crystal; symmetry; case; method; remark; result
ditungsten nitride; #141; -; r²SCAN; "not checked against measurements; the lattice has imaginary phonons at 295 K in one or more functionals"; "total Fermi surface area, summed over both spins 34.8 Å⁻²; ⟨vF⟩ 5.54 ×10⁵ m/s; density of states at the Fermi level 0.502 states/(eV atom)"
gas-phase electron-impact ion-pair formation Si2F6 + e⁻ → SiF3⁺ + SiF3⁻ + e⁻; -; parent molecule: hexafluorodisilane; CCSD(T)//ωB97X-D3(BJ); not checked against measurements; thermodynamic threshold energy at 0 K 10.41 eV
the reaction CH3CH2CH* → CH3CH2C* + H* on Ir(211); -; -; RPBE//rev-vdW-DF2; not checked against measurements; reaction energy at infinite separation of the adsorbed species -0.48 eV
gas-phase dissociative electron attachment e⁻ + GaMe2(NCO) → GaMe(NCO) + CH3⁻; -; -; ωB97M-V//ωB97X-D3(BJ); not checked against measurements; thermodynamic threshold energy at 0 K 3.17 eV
wurtzite Ga0.75Sc0.25N with Lu on 4.17% of the cation sites; -; stress-free, one quasi-random Ga34Sc12Lu2N48 cell, uniform polarization reversal through the layered hexagonal structure; r2SCAN+rVV10; "this method missed its lab check; real films switch at far lower fields"; "homogeneous-switching coercive field from the path's steepest slope, forward 23.3 MV/cm; backward intrinsic coercive field (maximum-slope estimate from the switching path) 23.0 MV/cm"
W(CO)6 on clean Ru(0001); -; coverage 0.99 per nm², intact; r2SCAN+rVV10; at best metastable, as a reacted form is lower in r2SCAN+rVV10; "shortest adsorbate–surface W–Ru distance 2.71 Å; shortest adsorbate–surface C–Ru distance 1.99 Å; shortest adsorbate–surface O–Ru distance 2.17 Å; largest Δd(W-C) on adsorption 0.350 Å; largest Δd(C-O) on adsorption 0.112 Å"
(102) moly disilicide surface; #139; outer planes as cut: Si/Si/Mo/Si at depths of 0.0/0.4/0.8/1.2 Å, axes: 3.2 × 3.2 × 7.9 Å; rev-vdW-DF2; not checked against measurements; "specific surface energy (at mid-range chemical potentials) 2.65 J m⁻²; specific surface energy (Si-poor limit) 2.78 J m⁻²; specific surface energy (Si-rich limit) 2.52 J m⁻²"
Ni(EtCp) adsorbed on Ni-terminated δ-Ni2Si(100) (axes b < a < c); -; -; rev-vdW-DF2; -; "shortest Ni-Si distance (adsorbate Ni, surface Si) 2.27 Å; shortest nickel-nickel bond from adsorbate to surface 2.48 Å; shortest C-Ni distance (adsorbate C, surface Ni) 2.08 Å; r_max(Ni–C), adsorbate-internal bonds 2.20 Å; longest intra-adsorbate C-C bond length 1.53 Å; intra-adsorbate Ni–H bond length 1.72 Å"
an isolated pair of neutral Ne and Mn atoms; -; lowest electronic state found, relative to the separate atoms; scalar-relativistic LDA; not checked against measurements; "potential energy of interaction with the atoms 0.9 Å apart 68.35 eV; potential energy of interaction with the atoms 1 Å apart 43.95 eV; potential energy of interaction with the atoms 1.1 Å apart 27.60 eV; potential energy of interaction with the atoms 1.2 Å apart 17.33 eV; potential energy of interaction with the atoms 1.3 Å apart 11.05 eV; potential energy of interaction with the atoms 1.4 Å apart 7.042 eV"
pyridine adsorbed on Si(111), with one Cl on each top Si atom; -; coverage 0.87 per nm², intact; HSE06-D3//r2SCAN+rVV10; not checked against measurements; adsorption energy, defined as E(adsorbate/surface) − E(surface) − E(free adsorbate) -0.34 eV
gaseous IF3; -; name: iodine trifluoride; r2SCAN-D4//ωB97X-D3(BJ); not checked against measurements; "VIE 10.88 eV; adiabatic ionization energy 10.84 eV; vertical electron affinity (VEA) 1.34 eV; adiabatic electron affinity Eea 2.78 eV; vertical electron detachment energy of the anion 3.80 eV"
polar Pca2₁ phase of ZrO2 with 6.25 cat.% Y and compensating vacancies on 1.56% of O sites; -; (111) film at -1% biaxial strain, one quasi-random Zr30Y2O63 cell, single domain, axis 1 the long one and 3 along the polarization as counted from fluorite; LDA; not checked against measurements; "stiffness matrix element C44 81 GPa; stiffness matrix element C55 84 GPa; stiffness matrix element C66 119 GPa"
gaseous Ru(CO)2(N2)⁺; -; doublet, cation of: dicarbonyl(dinitrogen)ruthenium; ωB97X-D3(BJ); -; "Ru partial atomic charge (Hirshfeld) 0.57 e; lowest carbonyl ligand Hirshfeld charge q(CO) 0.11 e; highest sum of the C and O Hirshfeld charges within one carbonyl ligand 0.13 e; Hirshfeld charge on the dinitrogen ligand 0.18 e; spin population (Hirshfeld) of the ruthenium atom 0.98; Hirshfeld spin population ρs of each carbonyl 0.01"
acid hydrolysis of the Ta–O bond in the Ta2O5 cluster model TaO(OH)2-OTaO(OH)2 by aqueous H3O⁺; -; 6 further explicit waters, etchant at 1 mol/L, hydrolysis; B3LYP-D4/C-PCM; "this method missed its lab check; the metal has fewer neighbors than in many solids, so may react far more easily than its film; the metal may hold too few waters; ωB97M-V's barriers on metals are below measured ones; forms with a further bridge, which can be much lower, were left out"; G(top) − G(bottom) at 25 °C for the two points that set the ωB97M-V barrier 85.1 kJ/mol
4-atom Mn nanocluster on ML h-BN; -; lowest heaped or upright form; r2SCAN+rVV10; -; "shortest Mn-Mn bond length in the cluster 2.74 Å; distance to the nearest surface N atom 3.57 Å; sum of the Bader charges of the cluster atoms 0.10 e; ms of the cluster (Hirshfeld, net) 19.7 μ_B; adhesion energy of the cluster to the support, without cluster relaxation energy (positive = attractive) 0.45 eV"
amorphous form of InGaZnO4; -; O atom (bonded to 1 In and 2 Zn at 1.89 to 2.05 Å), defect-free, quenched sample 1; r2SCAN with semicore states; "such values missed their lab check; a learned potential made the glass; the sign means little, as η is near 1"; electric quadrupole coupling constant C_Q of the O-17 nucleus -5.32 MHz
alpha-AsRh2; -; r2SCAN structure; PBEsol + Boltzmann transport with a constant mean free path; the same calculation in r2SCAN missed its lab check; ordinary Hall coefficient for ωcτ ≪ 1 at 295 K (RH < 0 for electrons) 2.76 ×10⁻¹⁰ m³/C
B2Co2La; #139; r2SCAN structure; r2SCAN + Boltzmann transport with a constant relaxation time; this method missed its lab check on Hall coefficients for a constant mean free path; "ordinary Hall coefficient R0 at 295 K in a weak field parallel to a (negative for electron-like carriers) 0.102 ×10⁻¹⁰ m³/C; ordinary Hall coefficient R0 in the low-field limit (T = 295 K, H ∥ c, negative for electrons) 4.34 ×10⁻¹⁰ m³/C; 295 K ordinary Hall coeff. (low field, avg. over directions, − for electrons, + for holes) 1.52 ×10⁻¹⁰ m³/C"
F⁻-mediated splitting of Si(OSiH3)3-OSiH3 (SiO2 model cluster) at its Si–O bond under aqueous conditions; -; 3 further explicit waters, etchant at 1 mol/L, associative path; ωB97M-V/SMD//B3LYP-D4; this method missed its lab check; "Gibbs free energy of the reactant complex relative to the separated reactants at 25 °C 45.6 kJ/mol; ΔG(INT) vs. separated reactants (adduct, 25 °C) 27.3 kJ/mol; relative free energy of TS2 at 25 °C (Si-O cleavage, separated reactants taken as zero) 79.2 kJ/mol; G(product complex) − G(separated reactants) at 25 °C 36.6 kJ/mol"
the gas-phase dissociation WCp2H2 → WCpH2 + Cp; -; -; B2GP-PLYP-D3(BJ)//ωB97X-D3(BJ); "not checked against measurements; a ground state's spin is unsure"; dissociation energy at 0 K 5.92 eV
In-Ga-Zn oxide (amorphous, 3:1:1 metal atomic ratio); -; "O atom (bonded to 2 In and 1 Ga; 3.51 Å from the defect) at an O vacancy holding one H (charge +1; as H on metal; the missing O was bonded to 3 In; nearest metals In at 2.1 Å, In at 2.1 Å, In at 2.1 Å, Ga at 3.5 Å and In at 3.8 Å)"; r²SCAN; "not checked against measurements; a learned potential made the glass; without the cell's charged background, about 0.2 eV higher per unit of positive charge; with the core hole its sign may differ"; "initial-state ΔBE(O 1s) vs. the O mean in the defect-free film 0.07 eV; initial-state ΔBE(O 1s) vs. the same atom without the defect 0.01 eV"
gaseous TaF4(OiPr); -; name: tetrafluoro(isopropoxo)tantalum; ωB97X-D3(BJ); -; vibrational zero-point energy 2.935 eV
gas-phase dissociative ionization e⁻ + NEt3 → CH3CHN(CH2CH3)2⁺ + H + 2 e⁻; -; parent molecule: triethylamine; B2GP-PLYP-D3(BJ)//ωB97X-D3(BJ); this method's mean absolute error is over its lab check's limit; thermodynamic threshold energy at 0 K 8.54 eV
polar orthorhombic (Pca21) ZrO2; -; (111) film at +2% biaxial strain, uniform polarization reversal with oxygen crossing the cation planes, through Pbcm; r²SCAN; not checked against measurements; "polarization switching barrier 162.0 meV per formula unit; half of the polarisation reversal 2P_s along the c-axis 72.5 μC/cm2"
SnSe2 monolayer supported on a polar α-In2Se3-like Ga2Se3 monolayer; -; 1×1 on 1×1 cells, the polar layer strained to fit, as the polar layer's dipole switches from away from SnSe2 to toward it; optB86b-vdW; "not checked against measurements; rough, as the gap is nearly or fully closed"; "ΔE 1.06 meV Å⁻²; valence-band offset shift Δ[Ev(SnSe2) − Ev(polar layer)] -0.880 eV; change in ΔEC (EC of SnSe2 minus EC of the polar layer) -1.130 eV; mean electrostatic potential shift Δφ at the atoms of SnSe2 minus that at the atoms of the polar layer 0.819 V"
(001) face of bare monoclinic WO3; -; ordered monolayer of the carboxylic acid C13H10O2 (R-COOH → RCOO* + H*, R = biphenyl-4-yl, H* on a surface anion), 1.84 molecules per nm², 1 per cell; BEEF-vdW on rev-vdW-DF2 geometries; "not checked against measurements; protons moved, so the layer isn't quite the equation's product"; reaction energy per molecule relative to the uncoated surface and gas-phase molecules (negative = favorable) -1.08 eV
wurtzite AlN with Sc on 41.7% of the cation sites; -; stress-free, one quasi-random Al28Sc20N48 cell, single domain; LDA; functionals disagree widely; effective d33,f of a film clamped by its substrate, along c 25.93 pm/V
the gas-phase reaction Ag(NMe2) → AgH + MeN=CH2; -; -; transition-state theory on r2SCAN-D4//PBE0-D3(BJ); not checked against measurements; "log10(k∞/s⁻¹) at 200 °C -2.7; log10(k∞/s⁻¹) at 300 °C 0.2; log10(k∞/s⁻¹) at 400 °C 2.2"
an adlayer of cod on Al/Ir-terminated IrAl(110); -; 1.79 nm² cell, cod: 1,5-cyclooctadiene; rev-vdW-DF2; -; "electron work function at a surface coverage of 0.6 nm⁻² 4.41 eV; mean Bader charge per adsorbate at 0.6 per nm² -0.36 e; electron work function at a surface coverage of 1.1 nm⁻² 3.85 eV; mean Bader charge per adsorbate at 1.1 per nm² -0.42 e; electron work function at a surface coverage of 1.7 nm⁻² 3.69 eV; mean Bader charge per adsorbate at 1.7 per nm² -0.35 e"
amorphous HfO2 with 6.7 OH per nm²; -; "reaction PhPO3H2 → C6H6O3P* + H* (by O-H scission; PhPO3H2 = phenylphosphonic acid), 1.19 nm² cell"; ωB97M-V//r2SCAN+rVV10; "not checked against measurements; one patch of a glass that a learned potential made"; reaction energy with the products still adsorbed, referenced to the separated reactants -2.53 eV
AlN(0001) with Al on-top site coverages θ(OH) = 0.75 and θ(H2O) = 0.25; -; "band of the O-H stretch of hydrogen-bonded OH2 bonded to Al (the 5th highest in wavenumber of 6 such; one mode per cell), 1.0 nm² cell"; rev-vdW-DF2; the slab has an unscreened polarization field; average length of the bonds undergoing the stretching vibration 1.039 Å
titanium(III) nitride; #225; in compression along [110], other stresses relaxed; r²SCAN; -; small-strain Young's modulus 484 GPa